Computed values

When a sheet of Hf4SnS10 in C2/m (layer count 2) is calculated with r2SCAN+D3(BJ), the electron affinity is 5.42 eV.
When chlorine at the phosphorus position (next to 3 Mn and 6 Rh) in MnRhP in P-62m (substituted fraction x = 1/9) is calculated with PBEsol+DMFT, the largest lasting moment of a d shell in the paramagnet is 3.704 μB and the largest instantaneous moment of a d shell is 3.825 μB.
When the (001) face of HfTi2Sb in Cmcm (7.8 Å thick layer) is calculated with PBEsol, the surface energy is 1.95 J/m2.
When the (001) face of CsAuSe2S in C2/c (7.0 Å thick layer) is calculated with r2SCAN+D3(BJ)+SOC (remark: doubtful: it includes the strain energy of another functional's geometry), the surface energy is 0.19 J/m2.
We ran HSE06 on the (100) face of AgAl in P4/mmm (4.3 Å thick layer) and found that its calculated band gap is 0.00 eV.
When Re substituting for Ni in 2H-BaNiO3 in P63/mmc (1 in 6) is calculated with vdW-DF-cx, the calculated gap between filled and empty levels is 0.000 eV.
When a sheet of TaCoTe5 in Cmcm (1 layer thick) is calculated with r2SCAN+rVV10, the density of states within about 0.2 eV of the Fermi level is 0.482 states/eV per atom.
When Cs2ScCoBr6 in P-3m1 is calculated with HSE06, the calculated band gap is 2.01 eV.
When a neutral W-on-Ge antisite in W3MoGe2Si6 in C2/m (36-atom cell) is calculated with r2SCAN+SOC, the density of states within about 0.4 eV of the Fermi level is 0.229 states/eV per atom.
We ran rev-vdW-DF2 on a sheet of AgP2BiSe6 in R-3 (layer count 2) and found that its cleavage energy is 0.29 J/m2.
When the (010) face of GeSi5 in Pmn2_1 (H-terminated 11.6 Å slab) is calculated with PBEsol, the electron affinity is 3.82 eV.
We ran r2SCAN on tellurium at the chlorine position in Ag2ClF2 in Fddd (substituted fraction x = 1/6) and found that its density of states within about 0.4 eV of the Fermi level is 0.489 states/eV per atom.
We ran HSE06 on CaCo2Sb2 in I4/mmm (remark: doubtful: it includes the strain energy of another functional's geometry) and found that its energy of formation is -0.32 eV/atom.
When the (100) face of La3B2N4 in Immm (3.6 Å thick layer) is calculated with HSE06 (remark: doubtful: it includes the strain energy of another functional's geometry), the surface energy is 0.94 J/m2.
When Co substituting for Ag in Ag4SSe in P4mm (1 in 16) is calculated with PBEsol, the calculated gap between filled and empty levels is 0.129 eV.
We ran HSE06 on a sheet of ScOCl and found that its calculated widest gap near the Fermi level is 5.998 eV and its calculated gap between filled and empty levels is 5.998 eV.
We ran r2SCAN+D3(BJ) on the (100) face of ordered Rb0.5Li0.5Br in Immm (6.4 Å thick layer) and found that its electron affinity is 1.50 eV.
When the (100) surface of BaRhIrSn2 in P4/nmm (9.2 Å film) is calculated with r2SCAN+SOC (remark: doubtful: it includes the strain energy of another functional's geometry), the surface energy is 0.91 J/m2.
We ran r2SCAN+D3(BJ)-ATM on a neutral arsenic vacancy (4-fold site) in RbBe4As3 in P4/mmm (pure-element reservoirs, 32-atom supercell) and found that its defect formation energy is 3.96 eV.
We ran PBEsol on aluminum at the magnesium position in MgCdZn2O4 in P-42m (substituted fraction x = 1/4) (remark: doubtful) and found that its substitution energy is -0.96 eV.
When Rh4CuNiAl6 in C2/m is calculated with r2SCAN, the density is 7.408 g/cm³, the mean distance to the nearest neighbour is 2.547 Å, the lattice constant a is 8.399 Å, the lattice constant b is 5.895 Å, the lattice constant c is 6.766 Å and the β of the conventional cell is 111.4 °.
We ran r2SCAN on a neutral Ti-on-Al antisite (6-fold site) in Ti3Al3Si2C4 in P-3m1 (48-atom cell) (remark: doubtful: the cells may differ in a second way, such as a distortion that only some of them made, so their differences needn't come from the stated change) and found that its largest shift of a host atom is 0.166 Å.
When ordered Hf0.5Zr1.5C in P-3m1 is calculated with r2SCAN, the density of states within about 0.4 eV of the Fermi level is 0.707 states/eV per atom.
When VMn2As in Fm-3m is calculated with r2SCAN, the density of states within about 0.2 eV of the Fermi level is 0.258 states/eV per atom, the mean Fermi velocity is 2.169 10⁵ m/s, the shear modulus (Hill average) is 122.2 GPa, the Young's modulus (Hill average) is 316.7 GPa, the elastic constant C11 is 442.8 GPa and the elastic constant C12 is 167.5 GPa.
When CoI3 in C2/m is calculated with HSE06, the calculated band gap is 1.63 eV.
When Ta substituting for In in rock-salt InP in Fm-3m (1 in 16) is calculated with PBEsol, the substitution energy is -0.73 eV.
We ran r2SCAN+rVV10 on TaGaOCl4 in P1 and found that its calculated band gap is 2.14 eV.
When a neutral sulfur vacancy (site 3 of 7) in ZrSn3S7Se in Pm (pure-element reservoirs, 36-atom supercell) is calculated with PET-OMat-S+D3(BJ) (machine-learned potential), the defect formation energy is 1.83 eV.
When Li4Sr2AsPH2 in Amm2 is calculated with HSE06, the energy of formation is -0.84 eV/atom.
When magnesium at the tantalum position in β-TaNO in P2_1/c (substituted fraction x = 1/8) is calculated with PBEsol, the net spin moment of the cell is 0.999 μB and the largest spin moment on one atom is 0.229 μB.
When the (101) surface of Sc3CuAl2 in P4/mmm (9.2 Å film) is calculated with r2SCAN, the surface energy is 1.60 J/m2.
When a neutral U vacancy in UOTe in P4/nmm (24-atom cell) is calculated with PBEsol+U, the net spin moment of the cell is 14.16 μB and the largest spin moment on one atom is 1.684 μB.